Simulation summary

1. rearranged form of amorphous Si3N4 with F and NH, after adsorbing 0.9 HF per nm², 1.16 nm² supercell: r2SCAN+rVV10 (remark: a rebuilt layer, which a real surface needn't reach; one patch of a glass that a learned potential made) ΔE_vac vs. the unmodified surface (referenced to the potential deep in the slab) -0.12 eV
2. cubic yttrium sesquioxide (Ia-3, cubic), Si-H pair (Si(Y)–H(i)), charge +2, C1 symmetry, local vibrational mode: the highest of 7, mainly a stretch of O-H: RPBE at r2SCAN's lattice (remark: rough, as the stretch pulls hard on its neighbours) harmonic wavenumber 3209 cm⁻¹
3. Ti migration along the Σ5 (310)[001] symmetric tilt grain boundary in fcc Ir: r2SCAN (remark: this method missed its lab check) segregation energy relative to the most stable site in bulk Ir (negative = favourable) -0.24 eV
4. reaction Rh(EtCp)(chd)* → Rh(cyclo[C(CHCH3)CHCHCHCH])(chd)* + H* on Rh(211) precovered with 1.1 (EtCp) per nm², 1.78 nm² cell, chd: 1,3-cyclohexadiene: harmonic transition-state theory on rev-vdW-DF2 (remark: this method missed its lab check on clean surfaces' barriers; DFT didn't follow the whole path; may be too fast, as any rise to the separated fragments isn't counted) log10 of the reactive uptake coefficient at 300 °C, excluding site blocking by the layer 0.0
5. wurtzite GaN (P63mc), Be on Ga's site next to Zn on Ga's site, charge -1, spin 1/2, about C1 symmetry, nucleus: Ga with 4 N at 1.93 to 1.96 Å, 1.96 Å from the atom with the most spin: r2SCAN on HSE06 geometries (remark: the isotropic part lacks core polarization; in a test radical the isotropic part was over 25% off the all-electron value) Fermi contact term for ⁶⁹Ga -93.6 MHz, anisotropic part (A∥ − a_iso)/2 of the ⁶⁹Ga hyperfine interaction 2.40 MHz
6. unsupported 8-cation-layer (101) slab cleaved from ferroelectric o-Hf0.5Zr0.5O2 (Pca21), c-axis polarization, plane-by-plane Hf/Zr alternation, 1×2 surface supercell, 1 extra O²⁻ on the positive surface and as many missing from the negative surface per 74 Å²: r2SCAN+rVV10 (remark: the same calculation in HSE06 missed its lab check; the k-mesh can miss a band edge) bulk-referenced IP on the positive side of the polarization 7.08 eV, bulk-referenced IP on the negative side of the polarization 6.39 eV
7. single interstitial Zr atom in a-TaC, geometry-optimized from the largest cavities, site average: PBEsol on r2SCAN geometries (remark: the same calculation in r2SCAN missed its lab check; a learned potential made the glass; the glass settled further at some sites; single hops understate the barrier to diffusion) lowest hopping barrier (single jump) 2.58 eV
8. wurtzite aluminium nitride, Zn-Zn pair (Zn(Al)–Zn(Al)), charge 0, spin 1, about Cs symmetry, nucleus: Zn with 4 N at 1.97 to 2.20 Å, part of the defect, 2.2 Å from the atom with the most spin: r2SCAN on HSE06 geometries (remark: sensitive to the k-mesh; the isotropic part lacks core polarization) ⁶⁷Zn Fermi contact parameter a -23.0 MHz, axial hyperfine parameter b(⁶⁷Zn) (where A∥ = a + 2b) 4.63 MHz